formula  symmetry  method  ΔEf^RPA [eV/atom]  cohesive energy E_coh from ACFDT-RPA [eV/atom]  measured
antifluorite Ag2Te  Fm-3m  the RPA on formation and cohesion (on r²SCAN's orbitals)  -0.03  2.60  Ag2Te (P21/c): formation enthalpy -37.24 kJ/mol, cohesive energy 2.82 eV per atom (heats of formation)